First-principles data

Q: What does transition-state theory on r²SCAN+rVV10 give for H2 adsorbed on a full inhibitor layer of ethanol (bound by EtOH + OH* → C2H5O* + H2O; 3.4 per nm²) on amorphous SiO2 film surface with an areal OH density of 4.1/nm² (supercell area of 1.45 nm²) (remark: this method missed its lab check on layers' densities and losses; one patch of a glass that a learned potential made; the slab has a lower form)?
A: The Arrhenius activation energy of molecular desorption at 250 °C is 0.01 eV, the log10 of the frequency factor for molecular desorption in s⁻¹ at 250 °C is 12.3, the decadic logarithm of the molecular desorption rate constant in s⁻¹ at 150 °C is 12.1, the decadic logarithm of the molecular desorption rate constant in s⁻¹ at 250 °C is 12.2, the decadic logarithm of the molecular desorption rate constant in s⁻¹ at 350 °C is 12.2 and the decadic logarithm of the molecular desorption rate constant in s⁻¹ at 450 °C is 12.2.

Task: estimate the transition-state theory on ωB97M-V//r²SCAN+rVV10 result for bis(ethylcyclopentadienyl)ruthenium adsorbed on a full inhibitor layer of butyltrihydroxysilane (bound by Si(nBu)(OH)3 + NH2* → SiC4H11O3* + NH3; 3.4 per nm²) on a-Si3N4 slab terminated by NH2 (4.3 nm⁻²) and NH (4.3 nm⁻²) (supercell area of 1.16 nm²) (remark: not checked against measurements; one patch of a glass that a learned potential made; the slab has a lower form; with estimated vibrations).
Answer: Arrhenius activation energy of molecular desorption at 250 °C 1.02 eV, decadic logarithm of the molecular desorption rate constant in s⁻¹ at 150 °C 6.1, decadic logarithm of the molecular desorption rate constant in s⁻¹ at 250 °C 8.5 and decadic logarithm of the molecular desorption rate constant in s⁻¹ at 350 °C 10.0

Task: estimate the transition-state theory on r²SCAN+rVV10 result for tetrakis(dimethylamido)hafnium adsorbed on a full inhibitor layer of HCOOH (bound by HCOOH → CHO2* + ½ H2; 7.4 per nm²) on clean W(110) (supercell area of 1.48 nm²) (remark: not checked against measurements; with estimated vibrations).
Answer: Arrhenius activation energy of molecular desorption at 250 °C 1.29 eV, log10 of the frequency factor for molecular desorption in s⁻¹ at 250 °C 23.7, decadic logarithm of the molecular desorption rate constant in s⁻¹ at 150 °C 8.2 and decadic logarithm of the molecular desorption rate constant in s⁻¹ at 250 °C 11.2